First-principles data

We ran r²SCAN on Cu2CdI4 [I-42m] and found that its V/N is 33.3 Å^3/atom.

We ran LDA on Cd2Mg2SSe3 [P3m1] and found that its hole eff. mass (directional harmonic avg.) is 0.354 m_e.